With optB88-vdW, we obtain for CoIr (P4/mmm, #123) (remark: doubtful: the cell and its end members may not have kept one structure) an alloy formation energy referenced to the Fm3̄m phases of iridium and cobalt of 9.300 meV atom⁻¹.